Computed values

We ran HISS on the (010) surface of NbPtSi (space group Pnma) (3.8 Å film) and found that its work function φ is 4.51 eV.